NiCuAl2 in P4/mmm | GGA-PBEsol (remark: doubtful: it includes the strain energy of another functional's geometry) | formation energy -0.46 eV atom⁻¹
FeSbAs in Pmn21 | GGA-PBE | formation energy -0.09 eV atom⁻¹
BiTaSe4 in Cm, freestanding sheet, 1-layer-thick film | PBE+D3(BJ) | formation energy -0.30 eV atom⁻¹
MnFeAl2Sn2 in P-4m2 | GGA-PBEsol | formation energy -0.11 eV atom⁻¹
Zr2As3P in Pm | GGA-PBE | formation energy -0.88 eV atom⁻¹
CdMgZn2S3Se in Cm | WC | formation energy -0.93 eV atom⁻¹
spinel Zn2SnO4 | GGA-PBE (remark: doubtful: it includes the strain energy of another functional's geometry) | formation energy -1.38 eV atom⁻¹
MgZnSi2O6 in I222 | GGA-PBEsol | formation energy -2.55 eV atom⁻¹
B20 CoSi | PBE+D2 (remark: doubtful: it includes the strain energy of another functional's geometry) | formation energy -0.63 eV atom⁻¹; vs measured: formation enthalpy = -100.8 kJ/mol (298 K)
Mg3Cu2Ag3 in C222 | GGA-PBEsol | formation energy -0.10 eV atom⁻¹
ordered Sn0.75Si0.25C in P-43m | r²SCAN | formation energy 0.50 eV atom⁻¹
α-PbF2 in Pnma | GGA-PBE | formation energy -2.36 eV atom⁻¹; vs measured: formation enthalpy = -677 kJ/mol (orthorhombic)
HfZr2TaS8 in P2, sheet, 1 layer | MACE-MPA-0 (machine-learned potential) (remark: doubtful: it includes the strain energy of another functional's geometry) | formation energy -1.40 eV atom⁻¹
ordered Ge1.5Si1.5N4 in Pm | GGA-PBE (remark: doubtful) | formation energy -0.56 eV atom⁻¹
CoPt2Ni in Pmmm | AM05 (remark: doubtful: it includes the strain energy of another functional's geometry) | formation energy -0.07 eV atom⁻¹
Sc4SbAs3Se8Te4 in R3m | PBE+D3(BJ) | formation energy -0.75 eV atom⁻¹